Computed values

freestanding Hf0.5Zr0.5O2 membrane with (001) faces and 4 cation layers, derived from the polar oIII polymorph (Pca2_1), spontaneous polarization along c, Hf/Zr/Hf/Zr plane sequence, top and bottom surfaces each with 2 H2O added per 26 Å²
functional: HSE06 on r2SCAN+rVV10 geometries
remark: the same calculation in r2SCAN+rVV10 missed its lab check; includes the effect of the field from its faces' net charge; it may have no barrier to the lower form; rough, as the bare film leaves this phase; only metastable
average adsorption energy E_ads per H2O molecule, referenced to the clean slab (negative if favourable): -1.048 eV